Q: What does PET-MAD-S 1.6 (machine-learned potential) give for a nitrogen-on-hydrogen substitution (N_{H}) in AcH2 in No. 225 (1 in 32)?
A: The substitutional energy is -1.45 eV.

Q: What does MACE-MPA-0 (machine-learned potential) give for a selenium-on-sulfur substitution (Se_{S}) in tetragonal ZrOS in No. 129 (1 in 8)?
A: The substitutional energy is 0.59 eV.